DFT results

| compound | symmetry | system | functional | remark | highest zone-center phonon frequency [cm-1] |
|---|---|---|---|---|---|
| orthorhombic niobium titanium silicide (NbTiSi$_4$) | Amm2 | - | PET-OMat-S (machine-learned potential) | without LO-TO splitting | 437 |
| tetragonal Au-Ag-In compound AuAg$_2$In | P4/mmm | - | PET-OMAD-S (machine-learned potential) | without LO-TO splitting | 151 |
| CaCoCu2 | R3m, No. 160 | - | r2SCAN meta-GGA | without LO-TO splitting | 257 |
| orthorhombic zirconium germanide (ZrGe) | Cmcm | +3% (001) biaxial strain | HSE12 | without LO-TO splitting | 251 |
| cubic potassium strontium cadmium chloride (K$_2$SrCdCl$_6$) | Fm$\bar{3}$m | - | MACE-MPA-0 (machine-learned potential) | without LO-TO splitting | 275 |
| tetragonal Pt-Pd-Cu-Sn compound PtPdCuSn | I$\bar{4}$m2 | - | MACE-MPA-0 (machine-learned potential) | without LO-TO splitting | 169 |
| tetragonal silver bismuth telluride (Ag$_3$BiTe$_4$) | I4/mmm | at the lattice parameters of In$_3$BiTe$_4$ | PET-OMat-S (machine-learned potential) | without LO-TO splitting | 64 |
| orthorhombic Y-Ru-Ir compound YRuIr | Imma | -1.5% (001) biaxial strain | r2SCAN meta-GGA | without LO-TO splitting | 243 |
| tetragonal lithium iron bromide (LiFeBr$_4$) | I$\bar{4}$ | - | HSE06 hybrid DFT | without LO-TO splitting | 301 |
| hexagonal Cd-La-Zn compound Cd$_2$LaZn$_3$ | P6/mmm | - | DFT (PBEsol) | without LO-TO splitting | 202 |
| rhombohedral Sr-Cu-Al compound SrCu$_2$Al | R$\bar{3}$m | - | HSE06 hybrid DFT | without LO-TO splitting | 302 |
| tetragonal Ba$_2$GeO$_4$ | I4/mmm | +2% [001] uniaxial strain | r2SCAN meta-GGA | without LO-TO splitting | 513 |
| Pd2CuAl3 | P4/mmm | - | HSE06 hybrid DFT | without LO-TO splitting | 333 |
| orthorhombic IrSiGe | Pmn2$_1$ | - | r2SCAN meta-GGA | without LO-TO splitting | 444 |
| trigonal Sr-Mg-Ag-In compound SrMgAg$_2$In$_2$ | P$\bar{3}$m1 | +1.5% [1$\bar{1}$00]/[0001] shear strain | DFT (PBEsol) | without LO-TO splitting | 190 |
| hexagonal Hf$_2$GeN | P6$_3$/mmc | -1.2% (0001) biaxial strain | r2SCAN meta-GGA | without LO-TO splitting | 536 |
| Th3P4-type Ti$_3$N$_4$ | I$\bar{4}$3d | - | DFT (PBEsol) | without LO-TO splitting | 696 |
| orthorhombic tantalum tungsten molybdenum phosphide (TaWMo$_2$P$_4$) | Amm2 | - | PET-OMat-S (machine-learned potential) | without LO-TO splitting | 432 |
| rhombohedral AlBN$_2$ | R3m | under an applied pressure of 15 GPa | DFT (PBEsol) | without LO-TO splitting | 1203 |
| cubic Fr$_2$AgAsCl$_6$ | Fm$\bar{3}$m | -1.2% (001) biaxial strain | DFT (PBEsol) | without LO-TO splitting | 266 |
| orthorhombic ordered ScP$_{0.25}$As$_{0.75}$ | Cmmm | uniaxially strained by +3% along [010], zero transverse strain | DFT (PBEsol) | without LO-TO splitting | 296 |
| tetragonal Na$_2$HgSiSe$_4$ | I$\bar{4}$2m | - | HSE06 hybrid DFT | without LO-TO splitting | 411 |
| tetragonal TeS$_2$ | P4$_1$2$_1$2 | - | DFT (PBEsol) | without LO-TO splitting | 330 |
| Nb2MoAu | Fm-3m | - | r2SCAN meta-GGA | without LO-TO splitting | 204 |
| hexagonal lanthanum gold silicide (La$_2$AuSi$_3$) | P$\bar{6}$m2 | - | PET-OMat-S (machine-learned potential) | without LO-TO splitting | 321 |
| chalcopyrite ZnSnAs$_2$ | - | -1.6% [001] uniaxial strain | PET-OMat-S+D3(BJ) (machine-learned potential) | without LO-TO splitting | 242 |
| orthorhombic Ni-Pt-Cu compound NiPt$_2$Cu | Pmmm | - | r2SCAN meta-GGA | without LO-TO splitting | 234 |
| cubic In-Zn-Sn compound InZn$_2$Sn | Fm$\bar{3}$m | - | DFT (PBEsol) | without LO-TO splitting | 100 |
| Sc3Co2Ga | P4/mmm | -1.2% uniaxial strain along [001] | PET-OMat-S (machine-learned potential) | without LO-TO splitting | 292 |
| Co2FeSi | Fm-3m | +0.75% biaxial strain in the (001) plane | PET-OMat-S (machine-learned potential) | without LO-TO splitting | 297 |
| trigonal Al$_3$As$_2$Sb | P3m1 | - | DFT-LDA | without LO-TO splitting | 375 |
| Pt3Zn2Sb | P-3m1 | - | SevenNet-l3i5 (machine-learned potential) | without LO-TO splitting | 172 |